Calculated properties

Q: What does r2SCAN+rVV10 give for K₂CdPuS₄ in P2/m?
A: The nearest neighbours (Pu–S) is 2.69 Å, the nearest neighbours (Cd–S) is 2.74 Å and the nearest neighbours (K–S) is 3.10 Å.

Q: What does DFT (r2SCAN) give for Cs₂KAg₂F₇ in I4/mmm?
A: The daylight through a 10 nm film is 96 %, the width of hyperbolic range is 0.34 eV and the mean interband ε2 from 800 to 2500 nm is 7.0.

Task: estimate the DFT (r2SCAN) result for fergusonite yttrium orthoniobate in C2/c.
Answer: gap slope with pressure -5.6 meV/GPa, calculated gap slope with log volume 0.82 eV and hydrostatic bulk modulus 148 GPa

Task: estimate the DFT (r2SCAN) result for ordered Hf₀.₅Zr₀.₅ in Pmma.
Answer: resistivity times mean free path along worst axis 16.9 ×10⁻¹⁶ Ω m²

Task: estimate the DFT (r2SCAN) result for Ba₃Pt₂Zn₂ in Immm.
Answer: nearest neighbours (Pt–Zn) 2.58 Å and nearest neighbours (Ba–Zn) 3.31 Å

Task: estimate the r2SCAN+rVV10 result for Sr3Au2Bi2 in C2/m.
Answer: bulk modulus 42 GPa

Q: What does DFT (r2SCAN) give for Ta2Fe in P-3m1?
A: The magnetic moment is 0.00 μB/atom.

Q: What does DFT (r2SCAN) give for CrMn₂Fe₆ in C2/m?
A: The states at the Fermi level per eV per atom of its element (Cr 3d) is 0.36, the states at the Fermi level per eV per atom of its element (Mn 3d) is 0.39 and the states at the Fermi level per eV per atom of its element (Fe 3d) is 0.46.

Q: What does hybrid DFT (HSE06) give for KPbCo2Br8 in R-3?
A: The calculated least direct gap is 0.24 eV.

Task: estimate the r2SCAN+U result for Ni₃(SeO₃)₃·H₂O in P1̄.
Answer: electrons per atom (filled shells, Ni 3d) 8.2, band centre from the valence band top (filled shells, Ni 3d) -2.60 eV, electrons per atom (filled shells, H 1s) 0.4, band centre from the valence band top (filled shells, H 1s) -7.40 eV, electrons per atom (filled shells, Se 4p) 2.1 and band centre from the valence band top (filled shells, Se 4p) -5.07 eV

Q: What does hybrid DFT (HSE06) give for NaCeCl₄ in P1̄?
A: The calculated band gap is 4.59 eV.

Q: What does r2SCAN+U+rVV10 shifted to the HSE06 gap give for SrMnInCl₅ in C2/c?
A: The refractive index at long wavelengths is 1.76, the electronic permittivity is 3.11, the refractive index at 589 nm is 1.81, the birefringence at long wavelengths is 0.044, the birefringence at 589 nm is 0.047 and the Abbe number is 25.